Q: What does PBEsol give for Pb substituting for Al at the Σ9 (221)[1-10] symmetric tilt grain boundary in fcc Al (one Pb atom per 0.48 nm² of boundary, pulled along its normal at 0 K with the lateral lattice held, 80-site bicrystal 5.6 Å across at its narrowest with boundaries 14 Å apart, strain counted from the clean bicrystal's length, tension positive) (remark: not fully relaxed; a rearranged structure's, as it has already given way in part)?
A: The normal stress (at 20.25% strain) is 6.0 GPa, the normal stress (at 21% strain) is 5.8 GPa, the normal stress (at 24% strain) is 6.0 GPa and the normal stress (at 27% strain) is 5.3 GPa.

Task: estimate the r2SCAN result for Mn segregated to a substitutional site at the Σ5 (310)[001] STGB in fcc Cu (one Mn atom per 0.20 nm² of boundary, pulled along its normal at 0 K with the lateral lattice held, 40-site bicrystal 3.6 Å across at its narrowest with boundaries 12 Å apart, strain counted from the clean bicrystal's length, tension positive) (remark: not fully relaxed).
Answer: normal stress (at 18.75% strain) 13.1 GPa, normal stress (at 19.5% strain) 12.8 GPa and normal stress (at 21% strain) 12.7 GPa

Task: estimate the PBEsol result for the Σ11 (113)[1-10] symmetric tilt grain boundary in fluorite NiSi2 (pulled along its normal at 0 K with the lateral lattice held, 42-site bicrystal 3.8 Å across at its narrowest with boundaries 12 Å apart, 450 eV cutoff, strain counted from the clean bicrystal's length, tension positive) (remark: not fully relaxed; a rearranged structure's, as it has already given way in part).
Answer: normal stress (at 15% strain) 13.0 GPa

Task: estimate the PBEsol result for the (0001) twin boundary in WC-type TaN (pulled along its normal at 0 K with the lateral lattice held, 16-site bicrystal 2.9 Å across at its narrowest with boundaries 11 Å apart, 520 eV cutoff, strain counted from the clean bicrystal's length, tension positive).
Answer: normal stress (at 0% strain) 0.9 GPa, normal stress (at 3% strain) 23.1 GPa, normal stress (at 6% strain) 42.0 GPa, normal stress (at 9% strain) 57.8 GPa, normal stress (at 12% strain) 71.0 GPa and normal stress (at 15% strain) 82.0 GPa

Q: What does r2SCAN give for a perfect crystal of bcc Mo (pulled normal to (110) at 0 K with the lateral lattice held and no shear, in its smallest cell, which allows no slip, tension positive)?
A: The normal stress (at 18% strain) is 41.8 GPa, the normal stress (at 21% strain) is 44.1 GPa, the normal stress (at 24% strain) is 45.5 GPa, the normal stress (at 27% strain) is 46.1 GPa, the normal stress (at 28.5% strain) is 46.2 GPa and the normal stress (at 29.25% strain) is 46.1 GPa.

Task: estimate the PBEsol result for K substituting for Au at the Σ7 (321)[-111] symmetric tilt grain boundary in fcc Au (one K atom per 0.32 nm² of boundary, pulled along its normal at 0 K with the lateral lattice held, 44-site bicrystal 5.1 Å across at its narrowest with boundaries 12 Å apart, strain counted from the clean bicrystal's length, tension positive) (remark: a rearranged structure's, as it has already given way in part).
Answer: normal stress (at 6.75% strain) 2.1 GPa, normal stress (at 7.5% strain) 2.0 GPa, normal stress (at 15% strain) 3.6 GPa, normal stress (at 18% strain) 5.8 GPa and normal stress (at 21% strain) 7.7 GPa

Q: What does PBEsol give for the (30-31)[1-210] symmetric tilt grain boundary in hcp Ru (pulled along its normal at 0 K with the lateral lattice held, 60-site bicrystal 2.7 Å across at its narrowest with boundaries 12 Å apart, 450 eV cutoff, strain counted from the clean bicrystal's length, tension positive) (remark: a lower structure of the boundary may exist; the cell's two boundaries interact; not fully relaxed)?
A: The normal stress (at 15.75% strain) is 21.9 GPa, the normal stress (at 16.5% strain) is 22.1 GPa and the normal stress (at 18% strain) is 21.4 GPa.

Task: estimate the r2SCAN result for Cd substituting for Ti at the (11-21)[1-100] symmetric tilt grain boundary in hcp Ti (one Cd atom per 0.25 nm² of boundary, pulled along its normal at 0 K with the lateral lattice held, 36-site bicrystal 5.1 Å across at its narrowest with boundaries 13 Å apart, strain counted from the clean bicrystal's length, tension positive) (remark: a lower structure of the boundary may exist; the cell's two boundaries interact; the boundary hardly binds this guest, so it's unlikely to reach this coverage).
Answer: normal stress (at 15.75% strain) 14.6 GPa

Q: What does r2SCAN give for an ideal NiAl crystal with the CsCl structure (pulled normal to (112) at 0 K with the lateral lattice held and no shear, in its smallest cell, which allows no slip, tension positive)?
A: The normal stress (at 0% strain) is 0.1 GPa, the normal stress (at 3% strain) is 9.0 GPa, the normal stress (at 6% strain) is 15.6 GPa, the normal stress (at 9% strain) is 20.4 GPa, the normal stress (at 12% strain) is 23.9 GPa and the normal stress (at 15% strain) is 26.4 GPa.

Q: What does PBEsol give for defect-free fcc Ir (pulled normal to (210) at 0 K with the lateral lattice held and no shear, in its smallest cell, which allows no slip, tension positive)?
A: The normal stress (at 31.5% strain) is 50.7 GPa, the normal stress (at 33% strain) is 50.6 GPa, the normal stress (at 36% strain) is 50.5 GPa and the normal stress (at 39% strain) is 50.3 GPa.